When SnZrScC (No. 164) is calculated with r²SCAN-L, the formation energy is -0.82 eV atom⁻¹.